interstitial hydrogen close to the interface of nitridated SiO$_2$ on the polar faces of 4H-SiC, 0.2 Å into the amorphous SiO2 from interface 2, the C face, (000-1), of 4H-SiC against nitrided SiO2, bonded to 1 N at charge +1, bonded to 1 C at charge -1 by HISS (remark: one site in one model; includes a wider rearrangement of the stack; its rebonding leaves an atom further out short of a bond; the same calculation in HSE06 missed its lab check) → transition level above valence band of 4H-SiC (+1/-1) 1.91 eV